## LaZn2AlSi (Imm2)
DFT (r2SCAN) results
mean La Bader volume: 22.4 Å³
mean Zn Bader volume: 18.2 Å³
mean Al Bader volume: 11.7 Å³
mean Si Bader volume: 24.8 Å³